Task: estimate the HSE12s+SOC result for the (010) face of NbWMo₄ intermetallic in Cmm2 (t_film = 6.7 Å).
Answer: work function 4.83 eV

Task: estimate the HSE06+D3 result for a 2D sheet of B₂O₉S₂ in C2 (1-layer).
Answer: computed smallest direct gap 9.540 eV